HSE06 run on Mg₃₂SnC₁₅ (space group Im3̄m, no. 229) finished: magnetic moment per atom = 0.00 Bohr magnetons per atom
r²SCAN0 run on BaCdHf₇O₁₆ (space group R3, no. 146) finished: magnetic moment per atom = 0.00 Bohr magnetons per atom
r2SCAN run on Ni27GeSi26 (space group Pm-3m) finished: magnetic moment per atom = 0.00 Bohr magnetons per atom
r2SCAN run on Tm₅Ir₄Si₁₀ (space group P4/mbm, no. 127) (remark: 4f moments left out) finished: magnetic moment per atom = 0.00 Bohr magnetons per atom